Calculated properties

Within ωB97M-V//ωB97X-D3(BJ), the gas-phase reaction Si(OCH3)3(CH2CH2CH3) + Si(OH)(CH3)(OSiH3)2 → Si(CH3)(OSiH3)2(OSi(OCH3)2(CH2CH2CH3)) + CH3OH (second reactant: a molecular model of a silanol beside a methyl; surface modeled: a low-k organosilicate) (remark: not checked against measurements) is found to have a Δ$_r$H(298 K) of -40.5 kJ mol⁻¹, a molar Gibbs energy change on reaction at 100 °C and a pressure of 1 bar of -18.7 kJ mol⁻¹, a molar Gibbs energy change on reaction at 200 °C and a pressure of 1 bar of -13.2 kJ mol⁻¹, a molar Gibbs energy change on reaction at 300 °C and a pressure of 1 bar of -7.7 kJ mol⁻¹ and a molar Gibbs energy change on reaction at 400 °C and a pressure of 1 bar of -2.3 kJ mol⁻¹.
Within ωB97M-V//ωB97X-D3(BJ), the product complex of the gas-phase ligand exchange TiBr4 + Al(N(CH3)2)3 → Ti(N(CH3)2)Br3 + Al(N(CH3)2)2Br (singlet) (remark: not checked against measurements) is found to have a 298 K enthalpy referenced to the isolated reactants of -182.7 kJ mol⁻¹.
a-InGaZnO$_4$ with interstitial O (at a site where it rests at charge 0 as a peroxide ion, with O bonded to Zn at 2.05 Å, Ga at 2.07 Å, and O bonded to Ga at 1.95 Å, Zn at 2.10 Å, In at 2.28 Å) was studied in HSE06 (remark: a learned potential made the glass; not checked against measurements, and a related check on crystals missed; one site in one model), where its transition level (0/2-) above E$_v$ equals 1.21 eV.
Within RPBE//rev-vdW-DF2, the reaction cyclo[CH2CH2CH2CHCHCH]* → chd* + H* on N/Ti-terminated TiN(100) (chd: 1,3-cyclohexadiene) is found to have an E$_a$ from the adsorbed reactant of 1.26 eV.
Within HSE06, wurtzite GaN with Zn on 6.25% of the cation sites and compensating vacancies on 2.08% of the N sites (stress-free, one quasi-random Ga45Zn3N47 cell, single domain) (remark: not checked against measurements) is found to have a 33 component of the piezoelectric stress tensor e of 0.78 C m⁻², a 31 component of the piezoelectric stress tensor e of -0.39 C m⁻², a 15 component of the piezoelectric stress tensor e of -0.29 C m⁻² and an e31,f of -0.59 C m⁻².
Within r2SCAN, the Si-rich antiphase boundary on (1 1 1) with displacement vector 1/2[1 0 0] in fluorite CoSi2 is found to have a largest-hole radius (distance to nearest atomic nucleus) of 2.30 Å.
the isolated neutral Ne–Pt diatomic system (lowest electronic state found, the interaction energy over the bare nuclei's repulsion) was studied in scalar-relativistic r²SCAN (remark: not checked against measurements; lacks spin-orbit coupling, which matters here), where its Coulomb screening factor for atoms 1.5 Å apart equals 0.000977, its Coulomb screening factor for atoms 1.6 Å apart equals 0.000646, its Coulomb screening factor for atoms 1.8 Å apart equals 0.000316, its Coulomb screening factor for atoms 2 Å apart equals 0.000180, its Coulomb screening factor for atoms 2.2 Å apart equals 8.21e-05 and its Coulomb screening factor for atoms 2.4 Å apart equals 3.66e-05.
Within harmonic transition-state theory on r²SCAN+rVV10//rev-vdW-DF2, surface decomposition of HN(CH$_3$)$_2$* to N(CH$_3$)$_2$* + H* on the Si termination of NiSi$_2$(111) (remark: the same calculation in rev-vdW-DF2 missed its lab check on barriers) is found to have a log10(k$_f$/s⁻¹) at 200 °C of 2.6, a log10(k$_f$/s⁻¹) at 300 °C of 4.4, a log10(k$_f$/s⁻¹) at 400 °C of 5.6, a log₁₀(k_−1/s⁻¹), reverse step, per site with θ = 1 for each reacting adsorbate, T = 300 °C of 1.0 and a log10 of the reactive sticking probability at 300 °C of -1.7.
The reaction O-H* + Ta(NMe2)5 → O-Ta(NMe2)4* + HNMe2 (Ta(NMe2)5 = pentakis(dimethylamido)tantalum) at a full inhibitor layer of acetic acid (bound by AcOH + OH* → C2H3O2* + H2O; 3.4 per nm²) on OH-terminated amorphous SiO$_2$ (4.1 OH nm⁻²) (1.45 nm² cell, gas at 10 Pa) was studied in transition-state theory on optB88-vdW//r²SCAN+rVV10 (remark: not checked against measurements; one patch of a glass that a learned potential made; the slab has a lower form; with estimated vibrations), where its Arrhenius activation energy at 250 °C, relative to the adsorbed state equals 1.45 eV, its log10 of the forward rate constant from the adsorbed state (s⁻¹) at 250 °C equals -0.9 and its log10 of the reaction probability per surface collision at 250 °C equals -14.5.
Within B2GP-PLYP-D3(BJ)//ωB97X-D3(BJ), the gas-phase ion-pair formation e⁻ + AlMe2(OH2) → AlMe(OH2)⁺ + CH3⁻ + e⁻ (remark: not checked against measurements) is found to have a 0 K thermochemical threshold energy of 8.56 eV.
Within transition-state theory on r²SCAN+rVV10, the reaction Hf-O + H2 → Hf-H + H-O of one molecule with one Hf-O bond in HfO$_2$ (amorphous) (at one 2 Å bond picked as typical, with the attacked Hf bonded to 5 O, and the leaving O to 4 Hf at angles of 102°, 108° and 123° to the bond) (remark: not checked against measurements; a learned potential made the glass; other bonds change too; the search is unsure in glasses with a metal; includes the molecule's move from another atom, where it may react more easily; rough, as the saddle's unstable mode wasn't resolved; the attacked bond doesn't fully break; a higher saddle may lie on the way; no tunnelling or back reaction) is found to have a log10(k/s⁻¹) at 400 °C, with the molecule already next to the bond of 7.4 and a log10(k/s⁻¹) at 900 °C, with the molecule already next to the bond of 9.6.
Within transition-state theory on ωB97M-V//PBE0-D3(BJ), the gas-phase reaction BiH2(iBu) → BiH3 + Me2C=CH2 (remark: not checked against measurements; a lower saddle may have been missed) is found to have a common logarithm of the unimolecular rate coefficient in the high-pressure limit (s⁻¹), 200 °C of -11.9, a common logarithm of the unimolecular rate coefficient in the high-pressure limit (s⁻¹), 300 °C of -7.4 and a common logarithm of the unimolecular rate coefficient in the high-pressure limit (s⁻¹), 400 °C of -4.2.